Computed values

- Bi2BaO4 [C2/m]: r2SCAN+rVV10 crystallographic density Dx 7.80 g/cm³, E_compound − E_competing phases -11 meV atom⁻¹, cohesive energy Ec 4.55 eV/atom